| compound | case | functional | remark | result |
|---|---|---|---|---|
| supported Re_4 cluster on bare AlN(10-10) | lowest flat-lying form | r2SCAN+rVV10 | - | d_min(Re-Re) in the cluster 2.35 angstrom; minimum distance to surface N atoms 1.92 angstrom; net Bader charge of the cluster -0.62 e; total Hirshfeld spin moment of the cluster 1.4 μB; energy to detach the cluster from the support with its shape held frozen (positive if bound) 9.21 eV |
| Re_4 cluster adsorbed on Ti(0001) | lowest heaped or upright form | PBEsol | the program warned about an electronic state; the slab's magnetism may be an artefact | d_min(Re-Re) in the cluster 2.37 angstrom; minimum distance to surface Ti atoms 2.41 angstrom; total Hirshfeld spin moment of the cluster 0.0 μB; energy to detach the cluster from the support with its shape held frozen (positive if bound) 16.54 eV |